Calculated properties

PET-OMat-S (machine-learned potential) run on GdIr2Ga2 in I4/mmm, -2% uniaxial strain along [001] finished: lowest optical phonon at the zone centre (negative if imaginary) = 73.11 cm⁻¹
PBEsol run on VAl3 in Pm-3m, cubic, P = 12 GPa finished: lowest optical phonon at the zone centre (negative if imaginary) = 284.4 cm⁻¹
SevenNet-0 (machine-learned potential) run on BaErB2O6 in R-3, rhombohedral finished: lowest optical phonon at the zone centre (negative if imaginary) = 55.84 cm⁻¹
LDA run on Pb3SnO6 in R-3, rhombohedral finished: lowest optical phonon at the zone centre (negative if imaginary) = 73.58 cm⁻¹